Computed values

Formula  Case  Theory  Remark  Result
a-Ga-Zn-O (cation ratio Ga:Zn = 2:1)  O atom (bonded to 2 Ga and 1 Zn; 3.19 Å from the defect) at interstitial H (charge -1; as H on metal; nearest metals Zn at 1.6 Å, Ga at 1.9 Å, Ga at 2.9 Å, Ga at 2.9 Å and Ga at 3.0 Å)  r2SCAN  such values missed their lab check; a learned potential made the glass; usually not the lowest form at this charge  ¹⁷O quadrupole coupling constant (C_Q) 5.55 MHz; asymmetry ηQ of the quadrupole coupling tensor 0.46
a-In-Ga-O (cation ratio In:Ga = 1:5)  O atom (bonded to 2 In and 2 Ga; to 1 In and 2 Ga without the defect; 3.66 Å from the defect) at interstitial H (charge -1; as a hydroxyl; nearest metals Ga at 2.5 Å, Ga at 2.6 Å, Ga at 2.8 Å, Ga at 3.0 Å and Ga at 3.2 Å)  r2SCAN  such values missed their lab check; a learned potential made the glass; metals trap two of the electrons, and in HSE06 such forms are almost never as stable as charge +1; includes a lasting rearrangement of the glass  ¹⁷O quadrupole coupling constant (C_Q) 2.70 MHz; asymmetry ηQ of the quadrupole coupling tensor 0.77
non-crystalline In–Ga–Zn oxide with [In]:[Ga]:[Zn] = 3:2:1  O atom (neighbours Ga at 1.90 Å (which has 5 O), Zn at 1.93 Å (4 O), Zn at 1.97 Å (5 O), In at 2.64 Å (5 O); 2.66 Å from the defect) at an O vacancy (charge +2; the missing O was bonded to 2 In, 1 Ga and 1 Zn; nearest metals In at 2.4 Å, In at 2.5 Å, Ga at 2.6 Å, Zn at 2.9 Å and Zn at 3.0 Å)  r2SCAN  such values missed their lab check; a learned potential made the glass  ¹⁷O quadrupole coupling constant (C_Q) -2.84 MHz; asymmetry ηQ of the quadrupole coupling tensor 0.46
a-In-Ga-O (cation ratio In:Ga = 1:1)  O atom (bonded to 2 In and 1 Ga; 3.06 Å from the defect) at an O vacancy (charge 0; the missing O was bonded to 1 In and 2 Ga; nearest metals In at 1.3 Å, Ga at 1.6 Å, In at 3.5 Å, Ga at 3.5 Å and Ga at 3.5 Å)  LAK on r²SCAN geometries  such values missed their lab check; a learned potential made the glass; includes a lasting rearrangement of the glass  ¹⁷O quadrupole coupling constant (C_Q) 5.75 MHz